First-principles data

When NbMo<sub>3</sub>Se<sub>2</sub>Te<sub>6</sub> (space group P3m1) is calculated with r2SCAN+rVV10+SOC, the density of states within about 0.4 eV of the Fermi level is 0.227 states/eV per atom, the largest spin moment on one atom is 0.531 μB and the largest orbital moment on one atom, in size is 0.005 μB. When V<sub>2</sub>CAsP (space group P2/m) is calculated with LDA (VWN), the density of states within about 0.4 eV of the Fermi level is 0.516 states/eV per atom. When VMo (space group P4/nmm) ((2,2) superlattice) is calculated with HISS, the density of states within about 0.4 eV of the Fermi level is 0.697 states/eV per atom. When 3R-NbSe2 (space group R3m) is calculated with HSE06+D3(BJ), the density of states within about 0.4 eV of the Fermi level is 0.604 states/eV per atom.